Simulation summary

Q: What does DFT-LDA give for Sb4 Sn1 Te7 (P3̄m1)?
A: The frequency of the lowest Γ-point optical mode (negative values denote imaginary frequencies) is 22.19 1/cm.

Q: What does Stillinger-Weber (force field) give for CdHg5Se2Te4 (Cm) (at 2 GPa)?
A: The frequency of the lowest Γ-point optical mode (negative values denote imaginary frequencies) is 36.45 1/cm.